| crystal | system | method | remark | O K-edge absorption onset at a cross section of 0.25 Mb [eV] | center of mass of the O K-edge XAS spectrum between 528 and 548 eV [eV] | O K-edge XANES peak energy (peak 1 of 3) [eV] | absorption peak position E$_{peak}$ at the O K edge (peak 2 of 3) [eV] | O K-edge XANES peak position (peak 3 of 3) [eV] |
|---|---|---|---|---|---|---|---|---|
| InGaZnO$_{4}$ in a low-density amorphous state at 4.75 g/cm³ | O atom (neighbours In at 2.14 Å (which has 5 O), In at 2.16 Å (5 O), In at 2.18 Å (5 O), Zn at 2.29 Å (4 O)), defect-free, quenched sample 3, rearranged to a lower form, 1 eV broadening, energy scale calibrated to ZnO's measured peak | r2SCAN with a full core hole | such values missed their lab check; a learned potential made the glass | 531.62 | 537.93 | 533.0 | 538.8 | 541.7 |